{"compound": "BaVS3", "space_group": "Cmc21", "system": "(010) surface, 17.1 Å film", "method": "CHGNet 0.3.0 (machine-learned potential)", "γ_surf [J m-2]": 0.09}
{"compound": "Li₂CdTl", "space_group": "No. 216", "system": "(110) slab, thickness t = 9.5 Å", "method": "GGA-PBEsol", "γ_surf [J m-2]": 0.72}
{"compound": "CaPd4Sn2", "space_group": "I4/mcm", "system": "(101) surface, 8.7 Å film", "method": "optPBE-vdW", "remark": "doubtful: it includes the strain energy of another functional's geometry", "γ_surf [J m-2]": 1.12}
{"compound": "V2Pd3", "space_group": "I4/mmm", "system": "(110) surface, 3.8 Å film", "method": "r2SCAN+D3(BJ)-ATM", "remark": "doubtful: it includes the strain energy of another functional's geometry", "γ_surf [J m-2]": 2.40}
{"compound": "TiNb₇", "space_group": "No. 139", "system": "(100) slab, thickness t = 11.5 Å", "method": "HSE06 hybrid DFT", "remark": "doubtful: it includes the strain energy of another functional's geometry", "γ_surf [J m-2]": 2.21}
{"compound": "TiNbCAs", "space_group": "P-3m1", "system": "(11-20) surface, 8.1 Å film", "method": "HSE06 hybrid DFT", "remark": "doubtful: it includes the strain energy of another functional's geometry", "γ_surf [J m-2]": 2.40}
{"compound": "MgCuP", "space_group": "No. 186", "system": "(112̄0) slab, thickness t = 3.9 Å", "method": "HSE06 hybrid DFT", "γ_surf [J m-2]": 1.03}
{"compound": "Cu₂Ni₃Sn₂", "space_group": "No. 8", "system": "(010) slab, thickness t = 3.9 Å", "method": "HSE06 hybrid DFT", "remark": "doubtful: it includes the strain energy of another functional's geometry", "γ_surf [J m-2]": 1.12}
{"compound": "LiSnBr3", "space_group": "P21/m", "system": "(010) surface, 4.3 Å film", "method": "HSE06 hybrid DFT", "γ_surf [J m-2]": 0.07}
{"compound": "K2Li3Br5", "space_group": "C2/m", "system": "(010) surface, 8.4 Å film", "method": "r2SCAN+D4", "γ_surf [J m-2]": 0.26}
{"compound": "Sc₃Rh₂In₃", "space_group": "No. 189", "system": "(101̄0) slab, thickness t = 19.2 Å", "method": "HSE06 hybrid DFT", "remark": "doubtful: it includes the strain energy of another functional's geometry", "γ_surf [J m-2]": 1.48}
{"compound": "Cd₃Zn₂S₂Te₃", "space_group": "No. 44", "system": "(100) slab, thickness t = 4.3 Å", "method": "HISS", "remark": "doubtful: it includes the strain energy of another functional's geometry", "γ_surf [J m-2]": 0.25}
{"compound": "YNbN₂", "space_group": "No. 194", "system": "(112̄0) slab, thickness t = 4.7 Å", "method": "r2SCAN meta-GGA", "γ_surf [J m-2]": 2.42}
{"compound": "Mg₄CuZn", "space_group": "No. 97", "system": "(100) slab, thickness t = 6.5 Å", "method": "r2SCAN+D3(BJ)", "γ_surf [J m-2]": 1.25}
{"compound": "WCo₄Al", "space_group": "No. 164", "system": "(101̄0) slab, thickness t = 8.0 Å", "method": "EAM (force field)", "γ_surf [J m-2]": 2.05}
{"compound": "plutonium oxyfluoride", "space_group": "No. 129", "system": "(100) slab, thickness t = 3.9 Å", "method": "r2SCAN meta-GGA", "remark": "doubtful: it includes the strain energy of another functional's geometry", "γ_surf [J m-2]": 0.73}